1. iridium interstitial in amorphous MgAl₂O₄, lowest-energy site per supercell, averaged over supercells: HSE06 on r2SCAN geometries (remark: not checked against measurements; a learned potential made the glass) transition level above valence band (+3/+2) 1.91 eV, transition level above valence band (+2/+1) 1.97 eV, transition level above valence band (+1/-1) 3.51 eV
2. germanium-I, C_Ge-C_Ge associate, spin-polarized, total moment 0 μB at charge state 0 and 1 μB at charge state -1: HISS (remark: the pair isn't bound at some charges; this method missed its lab check) transition level above valence band (0/-1) 0.43 eV, transition level below conduction band (0/-1) 0.64 eV
3. cubic diamond (carbon), Mg_C-Hᵢ associate, lowest-energy configuration for each charge state: hybrid DFT (HSE06) transition level above valence band (0/-1) 2.04 eV, pressure coefficient of the transition level's height above the valence band (0/-1) 1 meV/GPa, pressure coefficient of the transition level's depth below the conduction band (0/-1) 4 meV/GPa
4. YAl₃N₄ [Cm, no. 8], Re_Y center, ordered phase of the alloy: DD-RSH-CAM (remark: spin-orbit coupling matters here, and is left out; less sure for a partly filled d or f shell) transition level above valence band (+3/+2) 1.36 eV, transition level below conduction band (+3/+2) 2.90 eV, transition level above valence band (+2/+1) 2.36 eV, transition level below conduction band (+2/+1) 1.90 eV, transition level above valence band (+1/0) 3.24 eV, transition level below conduction band (+1/0) 1.02 eV
5. YAG (YAG), Ba_Y center: hybrid DFT (HSE06) (remark: a lower state may be missing; the host's gap may be too narrow; not checked against measurements) transition level above valence band (+1/0) 0.63 eV, transition level below conduction band (+1/0) 5.65 eV, transition level above valence band (0/-1) 0.99 eV, transition level below conduction band (0/-1) 5.30 eV
6. anatase titanium dioxide, Sc_Ti center, spin-polarized, total moment 1 μB at charge state 0 and 0 μB at charge state -1: DFT (r2SCAN) (remark: the same atoms are lower as another defect; the host itself traps this carrier about as well; this method missed its lab check) transition level above valence band (0/-1) 0.09 eV, transition level below conduction band (0/-1) 2.43 eV
7. c-boron nitride, Agᵢ center: r2SCAN with HSE06 band edges (remark: a lower state may be missing; not converged with the cell's size; less sure for a partly filled d or f shell; the host's gap may be too narrow; the guest may have taken a host atom's site) transition level above valence band (+1/-1) 3.11 eV, transition level below conduction band (+1/-1) 2.68 eV
8. tetragonal perovskite BTO, Au_Ti center: G₀W₀@r2SCAN + r2SCAN relaxation energies (remark: the perfect host is probably unstable at 0 K; spin-orbit coupling matters here, and is left out; less sure for a partly filled d or f shell; the host's gap is unsure; not converged with the cell's size; not checked against measurements) transition level above valence band (+1/-1) 1.07 eV, transition level above valence band (-1/-2) 2.11 eV, transition level above valence band (-2/-3) 2.63 eV
9. diamond cubic Si [Fd-3m], Zn on Si's site next to interstitial C, net spin 1 μB at charge -1 and 0 μB at charge -2, in a metastable form at charge -1: hybrid DFT (HSE06) (remark: the same atoms are lower as another defect) transition level above valence band (-1/-2) 1.00 eV, transition level below conduction band (-1/-2) 0.14 eV
10. zinc-blende indium phosphide, Tc_In center, lowest-energy configuration for each charge state: hybrid DFT (HSE06) transition level above valence band (+2/+1) 0.02 eV, pressure coefficient of the transition level's height above the valence band (+2/+1) -31 meV/GPa, pressure coefficient of the transition level's depth below the conduction band (+2/+1) 120 meV/GPa
11. m-hafnia, F_O-Y_Hf associate, lowest-energy configuration for each charge state: HSEsol (remark: not checked against measurements) transition level above valence band (+1/0) 0.22 eV, pressure coefficient of the transition level's height above the valence band (+1/0) 10 meV/GPa, pressure coefficient of the transition level's depth below the conduction band (+1/0) 2 meV/GPa
12. zinc-blende gallium phosphide [F4̄3m, no. 216], Si_P center, lowest-energy configuration for each charge state: hybrid DFT (HSE06) (remark: not checked against measurements) transition level above valence band (0/-1) 0.17 eV, pressure coefficient of the transition level's height above the valence band (0/-1) -3 meV/GPa, pressure coefficient of the transition level's depth below the conduction band (0/-1) -17 meV/GPa [observed: GaP (F-43m): defect level above the valence band 0.203 eV (for Si, acceptor, P site, optical or Hall)]